Simulation summary

H6AlO4Cl (No. 15) by rSCAN => calculated largest Eg near the Fermi energy 5.808 eV, calculated energy gap between occupied and unoccupied states 5.808 eV
In2GaP3 (No. 44), (010)-oriented surface, 12.1 Å thick by r2SCAN => average nearest-neighbor distance ⟨dNN⟩ 2.430 Å, slab thickness between the outermost nuclei 10.42 Å, minimum nearest-neighbour distance 2.366 Å
ZrAl3 (No. 12), hafnium-for-zirconium substitution (Hf_Zr), 1-in-8 replacement by r2SCAN => a 5.645 Å, unit-cell parameter b 5.647 Å, unit-cell edge length c 9.059 Å, average bond length at the dopant site (12 nearest neighbors) 2.891 Å, ΔV/V (per-atom volumes) -0.281 %
SrSnS2 (No. 14) by PBEsol => enthalpy of formation -1.36 eV per atom
W2MoN3 (No. 38), neutral tungsten vacancy (V_W) (site 2 of 2), 30-atom host supercell, chemical potentials taken from the elemental phases by PBEsol => formation enthalpy -2.05 eV
PtO2 (No. 186) by PBE+D3(BJ) => calculated direct gap Eg,dir 1.905 eV
Cd2PI (No. 156), neutral cadmium vacancy (V_Cd) (4-fold site), 36-atom host supercell, chemical potentials taken from the elemental phases by PBE+D3 (remark: doubtful: it includes the strain energy of another functional's geometry) => formation enthalpy 1.08 eV
AlB2N3 (No. 44), (100)-oriented surface, 6.8 Å thick by PET-OMAD-S+D3(BJ) (machine-learned potential) => surface energy γ 2.30 J/m²
NaAgLi2Se2 (No. 115) by PBE => bulk modulus 36 GPa
RuIrCu6Al8 (No. 65), nickel-for-copper substitution (Ni_Cu) (next to 8 Al and 6 Cu), x_Ni = 8.33% by PBE => a 6.015 Å, unit-cell parameter b 23.57 Å, unit-cell edge length c 3.016 Å, average bond length at the dopant site (14 nearest neighbors) 2.744 Å, ΔV/V (per-atom volumes) -0.754 %
Pb4S2SeTe (No. 2), neutral sulfur antisite on the selenium site (S_Se), 32-atom host supercell, chemical potentials taken from the elemental phases by LDA (remark: doubtful) => formation enthalpy -0.13 eV
K5NaMnCl8 (No. 71) by PBEsol => density ρ 2.076 g/cm^3, average nearest-neighbor distance ⟨dNN⟩ 2.787 Å, a 8.420 Å, unit-cell parameter b 8.743 Å, unit-cell edge length c 12.11 Å, avg. distance from Na to its 6 NNs 2.946 Å
γ-TiCu, (001)-oriented surface, 11.7 Å thick by PBE => DOS(EF) 1.271 states/eV per atom
InN, (10-10)-oriented surface, 12.3 Å thick by MACE-MPA-0+D3(BJ) (machine-learned potential) => surface energy γ 1.57 J/m²
Cd2ZnS2Se (No. 119) by r2SCAN => enthalpy of formation -0.81 eV per atom
HfZrO4 (No. 115), neutral hafnium vacancy (V_Hf), 24 atoms per supercell by PBEsol => calculated largest Eg near the Fermi energy 3.070 eV, calculated energy gap between occupied and unoccupied states 0.045 eV